Task: estimate the rev-vdW-DF2 result for S7 Sn3 Te1 Ti1 (#156).
Answer: average volume per atom 23.1 Å³/atom